DFT-r2SCAN run on Nb2PtAu (space group Cmmm, #65) finished: partial DOS of Nb 4d states at EF per eV and Nb atom = 0.74, partial DOS of Pt 5d states at EF per eV and Pt atom = 0.30, partial DOS of Au 5d states at EF per eV and Au atom = 0.15